Computed values

Crystal; Space group; Case; Method; Remark; Lowest zone-centre optic mode frequency (negative when imaginary) [cm⁻¹]
niobium(IV) selenide; -; two-dimensional structure, -1.2% equibiaxial in-plane strain; SevenNet-0 (machine-learned potential); -; 104.9
rhombohedral Al2AsSb; R3m; +1% [11-20] uniaxial strain; PET-MAD-S 1.6 (machine-learned potential); -; 61.93
tungsten(IV) selenide; -; two-dimensional structure, at the lattice parameters of WS2; PET-OMAD-S (machine-learned potential); -; 168.9
Zr2CN; P4/mmm; +1.5% uniaxial strain along [001]; LDA; -; 215.2
tetragonal hafnium dioxide; P4_2/nmc; ε_biax = -3.6% in the (100) plane, all other strains zero; GGA-PBEsol; -; 116.7
NbMoCN; R3m; -; PET-MAD-S 1.6 (machine-learned potential); -; 165.6
InGa3N4; P-43m; -; GGA-PBE; -; 145.9
wurtzite GaP; P63mc; -; GGA-PBEsol; -; 73.20
monoclinic niobia; C2/m; -; GGA-PBE; -; 95.88
RuCo2IrSi8; Pmmm; -; MACE-MPA-0 (machine-learned potential); -; 61.26
4H-Ge; P63/mmc; -1.5% biaxial strain in the (0001) plane; GFN1-xTB (tight binding); -; 40.10
tetragonal Si2GeSn; P-4m2; -1% [001] uniaxial strain; LDA; -; 68.25
tetragonal niobium monophosphide; I4_1md; -2% [110] uniaxial strain; WC; -; 186.3
trigonal Ta2NbP3; P-3m1; -; GGA-PBEsol; -; 49.52
cubic antiperovskite Ca3SbN; -; -2% [110] uniaxial strain; GGA-PBEsol; -; 104.0
monoclinic CdHg4ZnTe6; Cm; -; GGA-PBEsol; -; 22.37
trigonal SbAlPAs; P3m1; -; GGA-PBE; -; 43.85
W2SeTe3; -; two-dimensional structure, uniaxial strain of +3% in the sheet plane, transverse to the shortest primitive vector; PET-OMat-S (machine-learned potential); -; 69.53
indium(III) antimonide; -; ε_biax = +2% in the (111) plane, all other strains zero; PET-OMat-S (machine-learned potential); -; 152.3
orthorhombic Ba2CaTi3O9; Cmmm; -; MACE-MPA-0+D3(BJ) (machine-learned potential); -; -147.2
rhombohedral KYSTe; R3m; -; GGA-PBE; -; 90.94
tetragonal tantalum digermanide; I4/mmm; at the lattice parameters of WGe2; GGA-PBE; doubtful: differences from other cells or methods may come from unequal k-meshes, smearings or other settings; 186.2
SrMnCoAs2; I-4m2; -; MACE-MPA-0 (machine-learned potential); -; 98.38
ZnAl4; R-3m; -; PET-OMat-S (machine-learned potential); -; 68.45